gaseous RhFCl2, name: dichlorofluororhodium
functional: ωB97X-D3(BJ)
internuclear separation R(Rh–F): 1.832 angstrom
shortest center-to-ligand Rh-Cl distance: 2.162 angstrom
longest Rh–Cl distance from the central atom to a ligand: 2.176 angstrom
Cl–Rh–Cl interatomic angle: 99 °
smallest chlorine–rhodium–fluorine angle: 102 °
maximum Cl–Rh–F valence angle: 159 °

gaseous RhF4
functional: PBE0-D3(BJ)
Rh-F bond length (central atom to ligand): 1.815 angstrom
IAO charge on the central Rh: 1.78 e
net Bader charge on the Rh center: 1.97 e

gaseous RhF(NH2)⁻, triplet, anion of: amidofluororhodium
functional: ωB97X-D3(BJ)
internuclear separation R(Rh–F): 1.984 angstrom
internuclear separation R(Rh–N): 1.988 angstrom
bond angle ∠(F–Rh–N): 175 °

post-reaction complex of the ligand exchange RhF6 + AlH3 → RhHF5 + AlH2F in the gas phase, spin quartet
functional: ωB97X-D3(BJ)
d(Rh–F) for the bond broken by the reaction: 3.97 angstrom
Rh-F Mayer bond order (bond broken by the reaction): 0.00
d(Al–H) for the bond broken by the reaction: 4.23 angstrom
Al-H Mayer bond order (bond broken by the reaction): 0.00
Rh–H distance (bond formed in the reaction): 1.51 angstrom
Rh-H MBO (bond formed on reaction): 0.88

the transition state of the gas-phase protolysis RhF6 + N2H4 → Rh(NH2NH)F5 + HF, quartet path
functional: ωB97X-D3(BJ)
length of the breaking Rh–F bond: 2.64 angstrom
Mayer bond order for the Rh-F bond being cleaved: 0.19
length of the breaking H–N bond: 1.59 angstrom
Mayer bond order for the H-N bond being cleaved: 0.12
interatomic distance R(Rh-N) of the incipient bond: 2.77 angstrom
forming-bond Rh-N Mayer BO: 0.26

initial complex formed between RhF6 and HI in the gas phase before protolytic cleavage to RhF5I and HF, spin quartet
functional: ωB97X-D3(BJ)
d(Rh–F) for the bond broken by the reaction: 1.97 angstrom
Rh-F Mayer bond order (bond broken by the reaction): 0.46
d(H–I) for the bond broken by the reaction: 1.62 angstrom
H-I Mayer bond order (bond broken by the reaction): 0.96
Rh–I distance (bond formed in the reaction): 3.53 angstrom
Rh-I MBO (bond formed on reaction): 0.00

post-abstraction complex for RhF6 + H → RhF5 + HF (gas phase), triplet spin state
functional: ωB97X-D3(BJ)
d(Rh–F) for the bond broken by the reaction: 2.17 angstrom
Rh-F Mayer bond order (bond broken by the reaction): 0.31
H–F distance (bond formed in the reaction): 0.95 angstrom
H-F MBO (bond formed on reaction): 0.89

intermediate in the gas-phase ligand-exchange reaction RhF6 + Al(CH3)3 → Rh(CH3)F5 + Al(CH3)2F, quartet, whose only reacting bonds are the old Rh-F and the new Al-F
functional: ωB97X-D3(BJ)
d(Rh–F) for the bond broken by the reaction: 1.99 angstrom
Rh-F Mayer bond order (bond broken by the reaction): 0.45
d(Al–C) for the bond broken by the reaction: 2.68 angstrom
Al-C Mayer bond order (bond broken by the reaction): 0.29
Rh–C distance (bond formed in the reaction): 4.83 angstrom
Rh-C MBO (bond formed on reaction): 0.00